Calculated properties

Compound & Space group & Case & Theory & Diagonal element of the isotropic on-site force-constant matrix of S [eV/Å²] \\
\hline
diamond-cubic Ge & Fd$\bar{3}$m, No. 227 & $\mathrm{S_{Ge}}$ center, in the q = +2 charge state & r2SCAN & 5.0 \\